Computed values

[DFT-r2SCAN] SrPd2In2 (I4/mmm, #139): D(EF) = 0.41 per eV per atom
[DFT-r2SCAN] ordered CoGa0.5Al0.5 (P4/mmm, #123): D(EF) = 0.21 per eV per atom
[DFT-r2SCAN] ZrCo4Pd (F-43m): D(EF) = 1.04 per eV per atom
[DFT-r2SCAN] Bi3PdO7 (C2221, #20): D(EF) = 0.42 per eV per atom
[DFT-r2SCAN] Ti6Nb3Au (P21/m): D(EF) = 1.08 per eV per atom
[DFT-r2SCAN] MgNiAl5 (P4/mmm, #123): D(EF) = 0.31 per eV per atom
[DFT-r2SCAN] ZrIr4Si2 (Pnma, #62): D(EF) = 0.47 per eV per atom
[DFT-r2SCAN] Sc3Mn4Ge4 (Immm, #71): D(EF) = 0.71 per eV per atom
[DFT-r2SCAN] Hf2TaVGe2 (Immm, #71): D(EF) = 0.41 per eV per atom
[DFT-r2SCAN] Y2ZrPd3Al3 (Amm2, #38): D(EF) = 0.63 per eV per atom
[DFT-r2SCAN] CaYPd4Ge2 (P-6m2, #187): D(EF) = 0.49 per eV per atom
[DFT-r2SCAN] Ag2Zn5Ga5 (C2/m, #12): D(EF) = 0.28 per eV per atom
[r2SCAN+rVV10] Ca3ScTe4 (Cmmm, #65): D(EF) = 0.35 per eV per atom
[DFT-r2SCAN] Ca2Pd5Ga5 (Pmmm): D(EF) = 0.37 per eV per atom
[r2SCAN+rVV10] CaIn4SnSe8 (R3m, #160): D(EF) = 0.27 per eV per atom
[DFT-r2SCAN] MnPdSi (Pnma): D(EF) = 0.32 per eV per atom
[DFT-r2SCAN] Y2RhZn (P4/mmm): D(EF) = 0.60 per eV per atom
[r2SCAN+rVV10] Ag3SbSe4 (I-42m, #121): D(EF) = 0.004 per eV per atom
[DFT-r2SCAN] AlTi4N2S (P-6m2, #187): D(EF) = 0.54 per eV per atom
[DFT-r2SCAN] LaPt3Ge (P4mm, #99): D(EF) = 0.62 per eV per atom
[DFT-r2SCAN] Mg2In6Ga (C2/m): D(EF) = 0.40 per eV per atom
[DFT-r2SCAN] Hf3Mn2Ru (Cmmm, #65): D(EF) = 0.52 per eV per atom
[DFT-r2SCAN] Ti3CS3 (P21/m, #11): D(EF) = 0.27 per eV per atom
[r2SCAN+rVV10] Ca3N (P63/mcm, #193): D(EF) = 0.46 per eV per atom
[r2SCAN+rVV10] BaAg2Cl6 (Immm, #71): D(EF) = 0.33 per eV per atom
[DFT-r2SCAN] LaTa2Ir2 (I4/mmm, #139): D(EF) = 0.64 per eV per atom
[DFT-r2SCAN] ScRhPtCu (Pmmm): D(EF) = 0.50 per eV per atom
[DFT-r2SCAN] Ta4W3Ir (Pmmm, #47): D(EF) = 0.50 per eV per atom
[DFT-r2SCAN] SrRhPdP2 (I-4m2, #119): D(EF) = 0.61 per eV per atom
[DFT-r2SCAN] La2IrAu (R-3m): D(EF) = 0.41 per eV per atom
[DFT-r2SCAN] Mn2FeCoP2 (Pmc21, #26): D(EF) = 0.44 per eV per atom
[DFT-r2SCAN] Ni2IrZn8 (C2/m, #12): D(EF) = 0.27 per eV per atom